{"compound": "Sn8AuPt", "space_group": "C222, no. 21", "method": "DFT-PBE", "wavenumber of the lowest-lying optical phonon at the Brillouin zone centre (negative if imaginary) [1/cm]": 37.09}
{"compound": "Fe4Ti2GeC", "space_group": "R-3m, no. 166", "method": "PET-OMat-S (machine-learned potential)", "G_VRH [GPa]": 65.65, "VRH Young's modulus [GPa]": 178.8, "elastic stiffness constant C11 [GPa]": 287.4, "elastic stiffness constant C12 [GPa]": 153.3, "elastic stiffness constant C13 [GPa]": 179.6, "elastic stiffness constant C33 [GPa]": 360.2}
{"compound": "wurtzite ZnS", "space_group": "P63mc, no. 186", "method": "PBE0@PBE", "calculated band gap Eg [eV]": 3.96, "expt.": "band gap 3.91 eV (2H, 2 K, gap at Gamma)"}
{"compound": "VTaO5", "space_group": "P21/m, no. 11", "system": "+1.2% shear strain between [100] and [010]", "method": "PET-OMAD-S+D3(BJ) (machine-learned potential)", "remark": "doubtful: the cells may differ in a second way, such as a distortion that only some of them made, so their differences needn't come from the stated change", "E(ε) − E(0) [meV per atom]": 0.266, "shear stress [GPa]": 0.735}